When CuSnZn2O4 (C2/m) (+1.5% biaxial strain in the (001) plane) is calculated with PBE, the longest center-to-vertex distance in the Sn coordination polyhedron is 2.147 Å and the out-of-plane strain normal to (001) is -1.095 %.

When SnSiGeO6 (P1) (+2.4% isotropic strain within the (010) plane) is calculated with PBEsol, the longest center-to-vertex distance in the Sn coordination polyhedron is 1.952 Å and the out-of-plane strain normal to (010) is -2.365 %.

When Sn2InCuO6 (Pmm2) (uniaxial strain ∥ [001]: -1.2%) is calculated with PBEsol, the longest center-to-vertex distance in the Sn coordination polyhedron is 2.103 Å and the avg. transverse strain εT is 0.182 %.

When Sn5Si6 (C2/c) (under 4 GPa) is calculated with PBEsol, the longest center-to-vertex distance in the Sn coordination polyhedron is 3.245 Å and the relative change in volume ΔV/V0 is -5.391 %.

We ran PBE on SnCuAg2 (P21/m) (+1.2% isotropic strain within the (001) plane) and found that its longest center-to-vertex distance in the Sn coordination polyhedron is 3.194 Å and its out-of-plane strain normal to (001) is -2.065 %.

When Sn2GeSi2 (Imm2) (uniaxial strain ∥ [100]: -1.2%) is calculated with r2SCAN, the longest center-to-vertex distance in the Sn coordination polyhedron is 2.756 Å and the avg. transverse strain εT is 0.283 %.

When SnHf2GeO8 (Immm) (-2.4% isotropic strain within the (001) plane) is calculated with PBE, the longest center-to-vertex distance in the Sn coordination polyhedron is 2.096 Å and the out-of-plane strain normal to (001) is 0.639 %.

We ran PBE on Sn8AuSb (C222) and found that its longest center-to-vertex distance in the Sn coordination polyhedron is 3.387 Å.